Computed values

Task: estimate the MACE-MPA-0 (machine-learned potential) result for quartz (SiO2) (P3121).
Answer: energy relative to the P6222 phase -3.32 meV per atom

Task: estimate the r2SCAN result for alpha-cristobalite GeO2 (remark: doubtful: it includes the strain energy of another functional's geometry).
Answer: energy relative to the P6222 phase -69.44 meV per atom

Task: estimate the AM05 result for TiO2 (titanium oxide) (P3221) (remark: doubtful: it includes the strain energy of another functional's geometry).
Answer: energy relative to the P6222 phase 0.01 meV per atom

Task: estimate the r2SCAN result for WSi2 (tungsten silicide) (P6/mmm) (remark: doubtful: it includes the strain energy of another functional's geometry).
Answer: energy relative to the P6222 phase 673.7 meV per atom

Q: What does r2SCAN give for CdF2 (cadmium fluoride) (P42/mnm)?
A: The energy relative to the P6222 phase is -303.2 meV per atom.

Q: What does PBE+D3 give for anatase-type SnO2 (I41/amd)?
A: The energy relative to the P6222 phase is -381.4 meV per atom.

Task: estimate the CHGNet 0.3.0 (machine-learned potential) result for MoSi2 (molybdenum silicide) (Fm-3m).
Answer: energy relative to the P6222 phase 421.5 meV per atom

Q: What does r2SCAN+D3(BJ)-ATM give for CO2 (P3121)?
A: The energy relative to the P6222 phase is -178.4 meV per atom.

Task: estimate the EAM (force field) result for intermetallic Mg2Ni (Fm-3m).
Answer: energy relative to the P6222 phase 285.2 meV per atom

Task: estimate the HSE06 result for CrSi2 (P6422) (remark: doubtful: it includes the strain energy of another functional's geometry).
Answer: energy relative to the P6222 phase 0.02 meV per atom

Task: estimate the PET-OMat-S+D3(BJ) (machine-learned potential) result for SiSe2 (P3121).
Answer: energy relative to the P6222 phase -189.3 meV per atom